Calculated properties

Crystal; Space group; Case; Method; Result
Ga3PAs2; P3m1; +1.12% shear strain between [1-100] and [0001]; PET-OMat-S (machine-learned potential); "elastic strain energy 0.312 meV per atom; tangential stress 0.399 GPa"
Fe3CoMnNi; P4mm; -; LDA; "a 2.398 Å; c-axis length 10.32 Å; density ρ 9.516 g/cm3; average nearest-neighbour interatomic distance 2.396 Å; shortest Ni nearest-neighbour distance 2.398 Å; distance from nickel to the furthest atom in its first coordination sphere 2.448 Å"